{"compound": "ordered Zr0.5Ti0.5SSe", "space_group": "C2/m", "method": "DFT (LDA)", "calculated bandgap [eV]": 0.00}
{"compound": "Ta8Au(110) surface", "space_group": "I4/mmm", "system": "20.4-Å-thick slab", "method": "r²SCAN+SOC", "calculated bandgap [eV]": 0.00}
{"compound": "VAgAl2(110) surface", "space_group": "P4/mmm", "system": "3.9-Å-thick slab", "method": "HSE12s", "calculated bandgap [eV]": 0.00}
{"compound": "AgSnMnTe3", "space_group": "P21/m", "method": "hybrid DFT (HSE06)", "calculated bandgap [eV]": 0.00}
{"compound": "V2Sn(101) surface", "space_group": "I4/mmm", "system": "15.2-Å-thick slab", "method": "hybrid DFT (HSE06)", "calculated bandgap [eV]": 0.00}
{"compound": "gadolinium ditelluride", "space_group": "P4/nmm", "method": "hybrid DFT (HSE06)", "calculated bandgap [eV]": 0.00}
{"compound": "BaPt2In", "space_group": "R-3m", "method": "AM05", "calculated bandgap [eV]": 0.00}
{"compound": "TiWB2", "space_group": "Pmc21", "method": "hybrid DFT (HSE06)", "calculated bandgap [eV]": 0.00}
{"compound": "LaYSbO4I", "space_group": "I4/mmm", "method": "hybrid DFT (HSE06)", "calculated bandgap [eV]": 2.71}
{"compound": "corundum-type Mg4Ta2O9", "method": "DD-r²SCANH", "calculated bandgap [eV]": 7.18}
{"compound": "Y2Ni2Cu3(100) surface", "space_group": "C2/m", "system": "13.2-Å-thick slab", "method": "HISS", "calculated bandgap [eV]": 0.00}
{"compound": "Ta2MoGa", "space_group": "P4/mmm", "method": "DFT (r2SCAN)", "calculated bandgap [eV]": 0.00}
{"compound": "potassium monouranate(001) surface", "space_group": "I4/mmm", "system": "13.2-Å-thick slab", "method": "HSE12", "remark": "doubtful: the k-points may have missed a band edge, or a crossing of bands", "calculated bandgap [eV]": 4.65}
{"compound": "ordered Sn0.5Ge0.25Si0.25", "space_group": "I-42d", "method": "hybrid DFT (HSE06)", "calculated bandgap [eV]": 0.60}
{"compound": "La3Rh2AgIn3(10-10) surface", "space_group": "P-62m", "system": "13.1-Å-thick slab", "method": "hybrid DFT (HSE06)", "calculated bandgap [eV]": 0.00}
{"compound": "Bi2Ge2O7(110) surface", "space_group": "C2/m", "system": "17.0-Å-thick slab", "method": "r²SCAN+D3(BJ)", "calculated bandgap [eV]": 2.74}